Calculated properties

rev-vdW-DF2 gives the band of the bend of OH bonded to Si (mixed with the Si-O stretch of OH bonded to Si; motion of the slab's own bonds; the higher in wavenumber of 2 such; one mode per cell) at the reacting site after the step Hf-O-H* + TiCl4 → Hf-O-TiCl3* + HCl (earlier: HfCl4 binds at O-H and loses Cl as HCl, then H2O replaces the grafted group's Cl with OH, releasing HCl (three times)) on hydroxylated α-cristobalite SiO2(101) (single silanols, 4.9 OH/nm²) (1.6 nm² cell) (remark: not checked against measurements; the product may have lower forms) an IIR per cell (E ⊥ surface) of 24 km/mol.